Ag$_2$AsHSe$_4$ (P1) | DFT-r2SCAN | electron band mass 0.35 mₑ